Ni2Si (Pnma), stoichiometric crystal; r2SCAN + transition-state theory with r2SCAN vibrations (remark: this method missed its lab check on diffusion in compounds; a lower path may exist); activation energy for net-transport (non-tracer) diffusion of whole formula units along the c axis at 300 °C: 2.83 eV; base-10 logarithm of the formula-unit diffusion coefficient for net, non-tracer transport parallel to c, in cm²/s, at 100 °C: -39.9; base-10 logarithm of the formula-unit diffusion coefficient for net, non-tracer transport parallel to c, in cm²/s, at 300 °C: -26.6; base-10 logarithm of the formula-unit diffusion coefficient for net, non-tracer transport parallel to c, in cm²/s, at 400 °C: -22.9; pre-exponential term of the formula-unit diffusion coefficient for net transport in the c direction (not a tracer diffusivity): 0.02 cm²/s; c-axis activation volume for net diffusive transport of whole formula units (not tracer diffusion): 1.31 atomic volumes